DFT results

diamond cubic Si (Fd-3m), interstitial Zn, charge +1, spin 1/2, about Td symmetry, nucleus: Si with 4 Si at 2.35 to 2.36 Å, 4.72 Å from the atom with the most spin, mean of 4 alike / PBEsol on HSE06 geometries (remark: probably depends on the cell's size; the isotropic part lacks core polarization) / isotropic ²⁹Si hyperfine coupling a: -17.9 MHz / axial ²⁹Si hyperfine coupling b (A∥ = a + 2b): -0.20 MHz
3C-SiC (F-43m), vacancy of C next to a vacancy of C, 3C polytype, charge +1, spin 1/2, about Cs symmetry, nucleus: Si with 4 C at 1.88 to 1.89 Å, 3.05 Å from the atom with the most spin, mean of 2 alike / DFT-HSE06 (remark: the isotropic part lacks core polarization) / isotropic ²⁹Si hyperfine coupling a: -16.8 MHz / axial ²⁹Si hyperfine coupling b (A∥ = a + 2b): -2.39 MHz
quartz (silica) (#154), (Zr$_{\mathrm{Si}}$ + V$_{\mathrm{O}}$) complex, charge -1, spin 1/2, about C1 symmetry, nucleus: Si with 3 O at 1.68 Å, 2.66 Å from the atom with the most spin / DFT-HSE06 (remark: the isotropic part lacks core polarization) / isotropic ²⁹Si hyperfine coupling a: 79.0 MHz / axial ²⁹Si hyperfine coupling b (A∥ = a + 2b): -6.44 MHz
beta-silicon nitride (#176), Ta$_{\mathrm{Si}}$, charge 0, spin 1/2, about Cs symmetry, nucleus: Si with 4 N at 1.70 to 1.73 Å, 3.2 Å from the atom with the most spin / DD-PBE0 on HSE06 geometries (remark: the isotropic part lacks core polarization) / isotropic ²⁹Si hyperfine coupling a: -29.3 MHz / axial ²⁹Si hyperfine coupling b (A∥ = a + 2b): -1.99 MHz
Si2N2O (Cmc21), Al on Si's site next to a vacancy of N, charge -1, spin 1/2, about C1 symmetry, nucleus: Si with 1 O at 1.65 Å and 2 N at 1.74 to 1.76 Å, with the most spin / r²SCAN on HSE06 geometries (remark: the isotropic part lacks core polarization) / isotropic ²⁹Si hyperfine coupling a: -722 MHz / axial ²⁹Si hyperfine coupling b (A∥ = a + 2b): -37.0 MHz